Q: What does HSE06 on r2SCAN geometries give for an In atom (bonded to 6 O at 2.08 to 2.41 Å) in amorphous indium gallium zinc oxide with an atomic ratio of In:Ga:Zn = 5:1:3 (defect-free, melt-quenched sample 1) (remark: such values missed their lab check, which had only other elements; a learned potential made the glass)?
A: The QCC C_Q for In-115 is 284 MHz.